DFT results

Crystal & Symmetry & Case & Theory & Remark & Result & expt. \\
\hline
tetragonal perovskite BaTiO$_3$ & - & ε$_{biax}$ = +2.4% in the (110) plane, all other strains zero & r²SCAN & doubtful & average electron effective mass 0.72 mₑ & unstrained BaTiO3 (P4mm): electron mass 6.5 m_e \\
O7 Sc1 Si2 Y1 & C2, No. 5 & under biaxial strain of -1.5% in the (001) plane & PBE & - & calculated electronic band gap 4.7 eV & - \\